First-principles data

1. ordered KAl<sub>0.5</sub>In<sub>0.5</sub>Sb (space group Cm): r2SCAN volume 35 Å³ per atom
2. Sc<sub>4</sub>Ru<sub>3</sub>Pd intermetallic (space group I4/mmm): WC (remark: doubtful: it includes the strain energy of another functional's geometry) energy relative to the P4/mmm order 1.020 meV/atom
3. W2CoNiAl4 (space group P4/mmm): HSE06 computed band gap 0.0 eV
4. BeHgZn2Se4 (space group R3m): HSE06 (remark: doubtful: it includes the strain energy of another functional's geometry) formation energy -0.7 eV per atom
5. PtFeCo<sub>6</sub> intermetallic (space group Cmmm): r2SCAN volume 12 Å³ per atom
6. CdSiP<sub>2</sub> chalcopyrite, -2.4% [110] uniaxial strain, lateral dimensions fixed: GW (G0W0 from r2SCAN) computed smallest direct gap 2.013 eV [measured: unstrained CdSiP2 (I-42d): smallest direct gap 2.65 eV (298 K)]
7. tin germanide (SnGe<sub>11</sub>) (space group C222): r2SCAN computed band gap 0.0 eV
8. AgAlO2 (space group Pna21), +1.5% uniaxial strain along [010]: HSE06 computed smallest direct gap 2.674 eV, median energy of the optical transitions 10.01 eV
9. SnCdCu<sub>2</sub>SeTe<sub>3</sub> (space group Ama2): PBEsol volume 28 Å³ per atom
10. PdNi<sub>2</sub>Zn intermetallic (space group P4/mmm): PET-OMat-S (machine-learned potential) lowest optical phonon at the zone centre (negative if imaginary) 128.7 cm⁻¹
11. manganese nickel zinc carbide (Mn<sub>2</sub>NiZnC) (space group P4/mmm), up-up-down magnetic order: PBEsol net magnetic moment 0.3 μB per atom
12. zirconium titanium nitride (ZrTi<sub>2</sub>N) (space group Cmmm): PBEsol (remark: without LO-TO splitting) highest zone-center phonon frequency 650 cm⁻¹
13. In8As7Sb (space group R3), +3% uniaxial strain along [11-20]: HSE06 computed smallest direct gap 0.306 eV
14. MgNi6Ga (space group P4/mmm): HSE06 volume 12 Å³ per atom
15. C<sub>4</sub>H<sub>7</sub>BrClNS<sub>2</sub> (space group Cc), at 2 GPa: B3LYP computed band gap 3.9 eV
16. VCoSi (space group Pnma), +3% biaxial strain in the (010) plane, other dimensions held: r2SCAN density of states within about 0.4 eV of the Fermi level 0.686 states/eV per atom, mean in-plane stress, positive in tension 13.46 GPa